r2SCAN+SOC run on MgPd2 (Pnma), (001) surface, 12.2 Å film (remark: doubtful) finished: near-Fermi-level density of states (DOS, window half-width ≈ 0.2 eV) = 0.448 states/eV per atom
SevenNet-0 (machine-learned potential) run on K4 O4 Th1 (C2/m) finished: volume = 21.9 Å3/atom
LDA+U run on O6 Rh2 W1 (P42/mnm), chromium replacing tungsten (CrW), 1 in 4 finished: near-Fermi-level density of states (DOS, window half-width ≈ 0.4 eV) = 0.377 states/eV per atom, electron spin polarization in an energy window around EF = 11.33 %, total spin magnetic moment of the cell = 0.546 μ_B, largest single-site spin moment (m_max) = 2.492 μ_B
optPBE-vdW run on hexagonal MoSi2, gadolinium replacing molybdenum (GdMo), 1 in 9 (remark: doubtful) finished: total spin magnetic moment of the cell = 7.106 μ_B, largest single-site spin moment (m_max) = 6.774 μ_B
TM run on Ag1 Mg4 Pt2(0001) surface (R-3m), 14.2 Å film (remark: doubtful: it includes the strain energy of another functional's geometry) finished: surface energy γ = 1.08 J/m^2
r²SCAN run on HfRhCuZn (F-43m) finished: lattice parameter a = 6.213 angstrom, D_calc = 11.37 g/cm^3, mean nearest-neighbor separation = 2.690 angstrom, smallest interatomic separation = 2.690 angstrom
GGA-PBEsol run on La1 Sc6 Y1 (P-6m2) finished: bulk modulus B0 = 48 GPa
PET-OMat-S (machine-learned potential) run on Au1 P1 Sr1 (Immm) finished: volume = 23.8 Å3/atom
GW (G0W0@r2SCAN) run on Ga3 In5 Se8 (Pm), neutral selenium vacancy defect (VSe) (site 8 of 8), 32-atom cell finished: calculated largest spacing between adjacent energy levels near the Fermi level = 0.928 eV, calculated energy gap between occupied and unoccupied states = 0.928 eV
GGA-PBEsol run on Pt8 Te1(001) surface (I4/mmm), 5.9 Å film finished: near-Fermi-level density of states (DOS, window half-width ≈ 0.2 eV) = 1.089 states/eV per atom
TM run on CoN (F-43m) finished: near-Fermi-level density of states (DOS, window half-width ≈ 0.4 eV) = 0.741 states/eV per atom
HISS run on RbScTe2 (R-3m), (11-20) surface, 10.6 Å film finished: electron affinity = 2.61 eV